revPBE+D3 run on Zn2Mo3O8 (P63mc) finished: E_f = -1.67 eV/atom
SCAN run on Zn2SiO4 (R-3, No. 148) finished: E_f = -2.26 eV/atom; vs experiment: formation enthalpy -1636.7 kJ/mol (298 K)